Crystal	Space group	Case	Method	Remark	Surface energy γ [J m-2]
tetragonal GaZn2Sc3	#123	(110) slab, film 9.3 angstroms in thickness	HSEsol	doubtful: it includes the strain energy of another functional's geometry	1.5